reaction Ru(C2H5)Cp(CO)2* → Ru(C2H4)Cp(CO)2* + H* on Ru(0001) precovered with 3.1 C2H5 per nm², supercell area of 1.59 nm² by harmonic transition-state theory on rev-vdW-DF2 (remark: this method missed its lab check on clean surfaces' barriers; the barrier may be too high, as the path starts above the reactants' lowest state; may be too fast, as any rise to the separated fragments isn't counted) -> log₁₀ of the forward rate constant k_f (s⁻¹) at 200 °C 2.6, log₁₀ of the forward rate constant k_f (s⁻¹) at 300 °C 4.4, log₁₀ of the forward rate constant k_f (s⁻¹) at 400 °C 5.7, base-10 logarithm of the reaction probability per incident gas molecule at 300 °C, if not blocked by the layer 0.0
*CH2C(CH)N + *O → *CHC(CH)N + *OH on Mo(111) by harmonic transition-state theory on rev-vdW-DF2 (remark: this method missed its lab check on barriers) -> log10 of the forward reaction rate per site in s⁻¹ at unit coverages and 200 °C -2.1, log10 of the forward reaction rate per site in s⁻¹ at unit coverages and 300 °C 0.5, log10 of the forward reaction rate per site in s⁻¹ at unit coverages and 400 °C 2.4, log₁₀(k_−1/s⁻¹), reverse step, per site with θ = 1 for each reacting adsorbate, T = 300 °C 3.7